Computed values

r2SCAN meta-GGA predicts that Zr₃As₄ (I4̄3d) has a formation energy of -1.08 eV per atom. sX-LDA gives CuIn₂PSe₂ (I4̄m2) a mean electron effective mass of 0.08 electron masses. DFT (PBEsol) gives SrLuSb (I4/mmm) a lowest optical phonon at the zone centre (negative if imaginary) of 71.03 cm⁻¹. HSE06 hybrid DFT gives AlGa₂PAs₂ (I4̄m2) (uniaxial [100] strain of +1%) a computed band gap of 2.06 eV. LDA (VWN) gives Pd₂Au₈InSn (P1̄) a density of states within about 0.4 eV of the Fermi level of 0.323 states/eV per atom. DFT (PBEsol) predicts that B19 MoRh (uniaxial [010] strain of -1.2%) has a lowest optical phonon at the zone centre (negative if imaginary) of 87.13 cm⁻¹. optB88-vdW gives MnZrO3 (R-3) (remark: doubtful: it includes the strain energy of another functional's geometry) a formation energy of -2.82 eV per atom. PET-OMat-S (machine-learned potential) gives KMg₂Cd₂As₃ (R3̄m) a volume of 26.5 Å³ per atom. HSE06 hybrid DFT predicts that BaSr₃Ni₄Si₄ (I4mm) (under biaxial strain of +0.75% in the (100) plane) has a computed band gap of 0.00 eV. vdW-DF3-opt2 predicts that Co₂NbSi₂ (I4/mmm) has a density of states within about 0.2 eV of the Fermi level of 0.516 states/eV per atom. PET-MAD-S 1.6 (machine-learned potential) predicts that Cu₂Zn₃ (R3̄m) has a shear modulus (Hill average) of 33.47 GPa, a Young's modulus (Hill average) of 91.19 GPa, an elastic constant C11 of 206.1 GPa, an elastic constant C12 of 79.14 GPa, an elastic constant C13 of 48.36 GPa and an elastic constant C33 of 230.8 GPa. r2SCAN meta-GGA gives CsCl-type iron monosilicide (under biaxial strain of +2% in the (111) plane) (remark: doubtful) a mean Fermi velocity of 1.449 10⁵ m/s. DFT (PBEsol) gives Na₂Ga₂O₂SSe (Pm) (under biaxial strain of +2% in the (001) plane) a volume of 19.5 Å³ per atom. DFT (PBEsol) predicts that LiHfPtGa (F4̄3m) has a lowest optical phonon at the zone centre (negative if imaginary) of 156.6 cm⁻¹, a mean electronic relative permittivity of 16.57, a mean lattice thermal conductivity at 300 K of 12.10 W/(m K), a mean lattice thermal conductivity at 300 K with a single isotope of each element of 12.36 W/(m K), a long-wavelength refractive index (mean over directions) of 4.070 and a birefringence (extraordinary less ordinary index) of 0.000. DFT (PBEsol) predicts that MgV₂Te₄ (C2/m) has a formation energy of -0.44 eV per atom. DFT (PBEsol) predicts that Nb₃Ga (Pmmn) has a density of states within about 0.2 eV of the Fermi level of 0.820 states/eV per atom.